{"formula": "ordered Sn0.375Ge0.375Si0.25", "sg": "Pmm2", "xc": "HSE06", "theoretical largest Eg near the Fermi energy [eV]": 0.245, "theoretical E_gap (HOMO-LUMO) [eV]": 0.245}
{"formula": "La2Rh4GaSn3", "sg": "C222", "case": "Pb_Sn (4-fold site), 1-in-9 replacement", "xc": "GGA-PBEsol", "substitutional energy [eV]": 1.0}
{"formula": "MgPtIn", "sg": "I4mm", "case": "(1 1 0)-oriented surface, 14.7 Å thick layer", "xc": "r²SCAN", "WF [eV]": 4.2}
{"formula": "Pd2Si", "sg": "P31m", "case": "Au_Pd (4-fold site), 1-in-18 replacement", "xc": "MS0", "density of states within about 0.4 eV of the Fermi energy [states/eV per atom]": 0.167}
{"formula": "W4Mo3", "sg": "C2/m", "case": "neutral W vacancy (site 2 of 2), 28-atom cell", "xc": "WC", "density of states within about 0.4 eV of the Fermi energy [states/eV per atom]": 0.580}
{"formula": "MgYSc4Se8", "sg": "R3m", "case": "S_Se (next to 1 Mg and 3 Sc), 1-in-16 replacement", "xc": "GGA-PBEsol", "substitutional energy [eV]": -0.4}
{"formula": "CsCo2P2", "sg": "I4/mmm", "case": "(1 0 0)-oriented surface, 12.7 Å thick layer", "xc": "GGA-PBEsol", "γ_surf [J/m^2]": 1.2}
{"formula": "Ti2TaRu4Al", "sg": "R3m", "case": "neutral V_Ta, 32-site supercell", "xc": "r²SCAN", "density of states within about 0.4 eV of the Fermi energy [states/eV per atom]": 0.471}